Computed values

Task: estimate the HSE result for an O vacancy with added H and F near the interface of monoclinic HfO2(001) on amorphous SiO2 (0.2 Å into the monoclinic HfO2 from interface 1) (remark: one site in one model; shallow levels aren't counted; includes a wider rearrangement of the stack).
Answer: most stable charge state for E_F at the valence band maximum of monoclinic HfO₂ 2 e and thermodynamically stable charge q with E_F at E_C of monoclinic HfO₂ -2 e